* MgSeO3 [Pnma], (001) surface: r2SCAN meta-GGA ionization energy 6.68 eV